Crystal; Symmetry; Method; V/N [A^3/atom]
TaV5N6; P-6m2; PET-OMat-S (machine-learned potential); 9.0